Simulation summary

Q: What does rev-vdW-DF2 give for the band of the antisymmetric Si-N stretch of NH bonded to two Si (mixed with the bend of OH bonded to Si; one mode per cell) at the reacting site after the step O-H* + HfCl4 → O-HfCl3* + HCl on β-Si$_{3}$N$_{4}$(0001) with OH and NH coverages of 6.0 and 6.0 nm⁻² (in-plane cell area of 1.5 nm²) (remark: not checked against measurements; the product may have lower forms)?
A: The infrared intensity I$_{⊥}$ (per cell, field perpendicular to the surface plane) is 0.1 km/mol.

Q: What does rev-vdW-DF2 give for the band of the bend of SiH bonded to Ge and two Si (2 modes per cell) beside the reacting site before the step SiH4(g) → SiH3* + H* (at two bonded surface atoms (bare Ge and bare Ge)) on otherwise hydrogen-covered silicon (110) face (in-plane cell area of 1.3 nm²) (remark: not checked against measurements)?
A: The infrared intensity I$_{⊥}$ (per cell, field perpendicular to the surface plane) is 1.3 km/mol.

Task: estimate the r2SCAN+rVV10 result for the band of the torsion of OH bonded to Si (one mode per cell) at the reacting site after the step O-H* + Mo(NMe2)4 → O-Mo(NMe2)3* + HNMe2 on α-cristobalite SiO$_{2}$(101) surface with 4.9 single silanol groups per nm² (in-plane cell area of 1.6 nm²) (remark: not checked against measurements; the product may have lower forms).
Answer: infrared intensity I$_{⊥}$ (per cell, field perpendicular to the surface plane) 6.3 km/mol

Task: estimate the PBEsol result for the band of the twist of CH2 bonded to C and S (mixed with the rock of CH3 bonded to C; one mode per cell) at the reacting site after the step EtSH → SEt* + H* (EtSH dissociates at a bond to H) on bare ruthenium (0001) substrate (in-plane cell area of 1.0 nm²) (remark: not checked against measurements; the product may have lower forms).
Answer: infrared intensity I$_{⊥}$ (per cell, field perpendicular to the surface plane) 0.1 km/mol